First-principles data

Formula; Symmetry; System; Functional; Calculated band gap [eV]
TiCoPtGa; I4̄m2, no. 119; (100) surface, 3.9 Å thick film; HSE06; 0.00